Simulation summary

C₁₉H₁₆ClNO (space group P-1)
functional: r²SCAN
Eg (r2SCAN, no SOC): 2.08 eV